Simulation summary

At the HSE06 level, Cs2KCu2Cl6 [C2/m] shows a maximum absolute local magnetic moment on Cu (atomic-sphere integration) of 0.36 μB. At the r2SCAN level, ScMg2Au [F-43m] shows a formation energy per atom of -0.5 eV atom⁻¹.